We ran HSE06 on the (010) Cs2In2As2O surface (C2/m) (4.3 Å thick film) and found that its conduction band minimum below the vacuum level is 1.50 eV. When the (110) SnGe2Se2Te surface (Cmc2_1) (17.1 Å thick film) is calculated with HSE06, the conduction band minimum below the vacuum level is 3.48 eV. We ran PBEsol on the (010) CaO2 surface (C2/c) (8.9 Å thick film) and found that its conduction band minimum below the vacuum level is 1.34 eV. We ran HSE06 on an isolated sheet of ordered MoS1.5Te0.5 (Pmc2_1) (2-layer slab) (remark: doubtful) and found that its conduction band minimum below the vacuum level is 5.55 eV. When the (100) surface of CsGdTe4 (P4/nbm) (6.8 Å film) is calculated with r2SCAN, the conduction band minimum below the vacuum level is 3.80 eV. We ran r2SCAN+D3(BJ) on the (010) Sc2TiO5 surface (Cmcm) (10.2 Å thick film) and found that its conduction band minimum below the vacuum level is 3.52 eV. We ran HSE06 on the (100) ordered Hg0.6Zn0.4Te surface (Imm2) (4.5 Å thick film) and found that its conduction band minimum below the vacuum level is 3.25 eV. We ran LDA on the (100) HgSe surface (Pmmn) (10.8 Å thick film) and found that its conduction band minimum below the vacuum level is 5.22 eV. When the (010) SrWO4 surface (P2/c) (17.3 Å thick film) is calculated with r2SCAN, the conduction band minimum below the vacuum level is 3.37 eV. When the (010) ordered In0.4Al0.6Sb surface (Imm2) (11.1 Å thick film) is calculated with sX-LDA, the conduction band minimum below the vacuum level is 4.21 eV. We ran r2SCAN on the (010) ordered Cs0.4Li0.6I surface (C2/m) (7.0 Å thick film) and found that its conduction band minimum below the vacuum level is 1.36 eV. When the (001) Na3Ca2TaO6 surface (Fddd) (4.9 Å thick film) is calculated with r2SCAN, the conduction band minimum below the vacuum level is 0.96 eV. When the (001) surface of NaGaAs (C2/m) (14.2 Å film) is calculated with HISS, the conduction band minimum below the vacuum level is 2.08 eV. When the (11-20) CsRhSe2 surface (P-3m1) (5.8 Å thick film) is calculated with HISS, the conduction band minimum below the vacuum level is 3.41 eV. We ran LDA on the (100) ordered In0.6Ga0.4As surface (C2) (14.0 Å thick film) and found that its conduction band minimum below the vacuum level is 3.81 eV. We ran HSE06 on the (110) TlInF3 surface (C2/m) (4.2 Å thick film) and found that its conduction band minimum below the vacuum level is 2.75 eV. We ran HSE06 on the (100) Sn2Te5 surface (C2/m) (5.8 Å thick film) and found that its conduction band minimum below the vacuum level is 3.41 eV. We ran HISS on the (100) Rb2CdF2Cl2 surface (I4/mmm) (4.6 Å thick film) and found that its conduction band minimum below the vacuum level is 1.68 eV. We ran r2SCAN on the (11-20) surface of CuGePSe (R3m) (9.6 Å film) and found that its conduction band minimum below the vacuum level is 4.81 eV. We ran vdW-DF-cx on the (110) KNa2Sb surface (Fm-3m) (5.4 Å thick film) and found that its conduction band minimum below the vacuum level is 1.41 eV. Experimentally, KNa2Sb (Fm-3m) has an electron affinity of 1 eV. When an isolated sheet of Ti2PdS6 (P-1) (3-layer slab) is calculated with MS-B86bl, the conduction band minimum below the vacuum level is 5.12 eV. When the (001) surface of Sr2CuP2O8 (C2/m) (6.3 Å film) is calculated with HSE06 (remark: not the ground state), the conduction band minimum below the vacuum level is 3.47 eV. When the (110) surface of Rb4HfTe4 (I-42m) (15.7 Å film) is calculated with N12, the conduction band minimum below the vacuum level is 1.67 eV. We ran PBEsol on the (110) Cu2HfSe3 surface (C2/m) (7.5 Å thick film) and found that its conduction band minimum below the vacuum level is 4.23 eV.